Compound & Case & Method & Remark & Core-level C 1s binding-energy shift (relative to C bonded to 3 H and S in gaseous MeSO3H) [eV] \\
\hline
amorphous SiO2 with 4.1 Si-CH3 per nm² & C atom (in a molecule with no bond to the surface; bonded to 3 H and S) of intact adsorbed MeSO3H, coverage 0.69 per nm² & HSE06 ΔSCF on r2SCAN+rVV10 geometries & not checked against measurements; one small patch, and a learned potential made the glass & -1.95 \\